formula  case  method  remark  gain of s electrons in the atom's sphere (relative to the same atom without the defect)
amorphous oxide with a metal composition of In:Ga:Zn = 1:3:2  In atom (with a share of the trapped electrons; neighbours O at 2.10, 2.21, 2.23 and 2.56 Å; nearest metal Zn at 2.57 Å; 2.73 Å from the defect) at interstitial H (charge -1; as a hydroxyl; nearest metals Zn at 2.4 Å, Zn at 2.4 Å, Zn at 2.4 Å, Ga at 2.6 Å and In at 2.7 Å)  DFT-r2SCAN  a learned potential made the glass; metals trap two of the electrons, and in HSE06 such forms are almost never as stable as charge +1; includes a lasting rearrangement of the glass  0.22
amorphous In-Ga-Zn oxide (In:Ga:Zn = 3:2:1)  Ga atom (with a share of the trapped electrons; neighbours O at 1.88, 1.93 and 2.02 Å; nearest metal Zn at 2.65 Å; 1.6 Å from the defect) at an O vacancy (charge 0; the missing O was bonded to 1 In, 1 Ga and 1 Zn; nearest metals Zn at 1.6 Å, Ga at 1.6 Å, In at 2.2 Å, Ga at 3.2 Å and Ga at 3.7 Å)  DFT-r2SCAN  a learned potential made the glass  0.08
amorphous oxide with a metal composition of In:Ga:Zn = 4:1:1  Ga atom (with a share of the trapped electrons; neighbours O at 1.85, 1.87 and 1.90 Å; nearest metal In at 2.79 Å; 1.66 Å from the defect) at an O vacancy with one H 3.7 Å away (charge -1; as H on metal; the missing O was bonded to 4 In; the metals nearest to the vacant site are Ga at 1.7 Å, In at 1.7 Å, In at 1.8 Å, In at 3.2 Å and Zn at 3.6 Å)  DFT-r2SCAN  a learned potential made the glass; it may ionize in a larger cell; metals trap two of the electrons, and in HSE06 such forms are almost never as stable as charge +1  0.08
amorphous In-Ga mixed oxide with a molar In-to-Ga ratio of 1:2  Ga atom (with a share of the trapped electrons; neighbours O at 1.86, 1.89 and 1.91 Å; nearest metal Ga at 2.67 Å; 1.63 Å from the defect) at an O vacancy (charge 0; the missing O was bonded to 3 Ga; nearest metals Ga at 1.6 Å, Ga at 1.7 Å, Ga at 2.3 Å, Ga at 2.9 Å and Ga at 3.1 Å)  DFT-r2SCAN  a learned potential made the glass  0.08
amorphous oxide with a metal composition of In:Ga:Zn = 2:1:2  In atom (with a share of the trapped electrons; neighbours O at 2.12, 2.22 and 2.29 Å; nearest metal Ga at 2.73 Å; 1.62 Å from the defect) at an O vacancy holding one H (charge -1; as H on metal; the missing O was bonded to 2 In and 1 Ga; nearest metals Ga at 1.6 Å, In at 1.6 Å, In at 2.8 Å, Ga at 3.2 Å and Zn at 3.5 Å)  DFT-r2SCAN  a learned potential made the glass; it may ionize in a larger cell; metals trap two of the electrons, and in HSE06 such forms are almost never as stable as charge +1  0.24
amorphous Ga-Zn oxide (Ga:Zn = 5:1)  Ga atom (with a share of the trapped electrons; neighbours O at 1.90, 1.91, 1.94 and 2.24 Å; nearest metal Ga at 2.76 Å; 1.72 Å from the defect) at an O vacancy with one H 2.4 Å away (charge -1; as H on metal; the missing O was bonded to 3 Ga; the metals nearest to the vacant site are Ga at 1.5 Å, Ga at 1.7 Å, Ga at 2.1 Å, Ga at 3.1 Å and Zn at 3.4 Å)  DFT-r2SCAN  a learned potential made the glass; metals trap two of the electrons  0.07
amorphous oxide with a metal composition of In:Ga:Zn = 5:1:6  Zn atom (with a share of the trapped electrons; neighbours O at 1.95, 1.97 and 2.12 Å; nearest metal Zn at 2.60 Å; 1.74 Å from the defect) at an O vacancy (charge 0; the missing O was bonded to 4 Zn; nearest metals Zn at 1.5 Å, Zn at 1.6 Å, Zn at 1.7 Å, Zn at 2.9 Å and Zn at 3.2 Å)  DFT-r2SCAN  a learned potential made the glass  0.06
a-In$_2$O$_3$  In atom (with a share of the trapped electrons; neighbours O at 2.12, 2.13 and 2.14 Å; nearest metal In at 2.88 Å; 1.76 Å from the defect) at an O vacancy (charge 0; the missing O was bonded to 3 In; nearest metals In at 1.8 Å, In at 2.0 Å, In at 2.6 Å, In at 3.5 Å and In at 3.8 Å)  DFT-r2SCAN  a learned potential made the glass; the structure isn't a minimum in HSE06  0.14
amorphous Ga-Zn mixed oxide with a molar Ga-to-Zn ratio of 1:5  Zn atom (with a share of the trapped electrons; neighbours O at 1.87 and 2.02 Å; nearest metal Zn at 2.44 Å; 3.09 Å from the defect) at interstitial H (charge -1; as a hydroxyl; nearest metals Zn at 2.4 Å, Zn at 2.5 Å, Zn at 2.5 Å, Zn at 2.8 Å and Zn at 3.1 Å)  DFT-r2SCAN  a learned potential made the glass; it may ionize in a larger cell; metals trap two of the electrons, and in HSE06 such forms are almost never as stable as charge +1  0.11
amorphous oxide with a metal composition of In:Ga:Zn = 2:3:1  In atom (with a share of the trapped electrons; neighbours O at 2.08, 2.22, 2.25 and 2.56 Å; nearest metal Ga at 2.68 Å; 5.34 Å from the defect) at interstitial H (charge -1; as a hydroxyl; nearest metals Ga at 2.6 Å, Ga at 2.6 Å, Ga at 2.8 Å, Ga at 3.4 Å and Zn at 3.4 Å)  DFT-r2SCAN  a learned potential made the glass; it may ionize in a larger cell; metals trap two of the electrons, and in HSE06 such forms are almost never as stable as charge +1  0.17
amorphous Ga-Zn mixed oxide with a molar Ga-to-Zn ratio of 2:1  Ga atom (with a share of the trapped electrons; neighbours O at 1.86, 1.88 and 1.90 Å; nearest metal Ga at 2.43 Å; 4.04 Å from the defect) at interstitial H (charge -1; as a hydroxyl; nearest metals Ga at 2.5 Å, Ga at 2.5 Å, Ga at 2.6 Å, Ga at 3.0 Å and Ga at 3.1 Å)  DFT-r2SCAN  a learned potential made the glass; metals trap two of the electrons; includes a lasting rearrangement of the glass  0.09
amorphous In-Ga oxide (In:Ga = 1:1)  Ga atom (with a share of the trapped electrons; neighbours O at 1.86, 1.87 and 1.91 Å; nearest metal In at 2.60 Å; 4.75 Å from the defect) at interstitial H (charge -1; as a hydroxyl; nearest metals In at 2.4 Å, Ga at 2.6 Å, In at 2.8 Å, Ga at 3.1 Å and Ga at 3.3 Å)  DFT-r2SCAN  a learned potential made the glass; metals trap two of the electrons, and in HSE06 such forms are almost never as stable as charge +1  0.10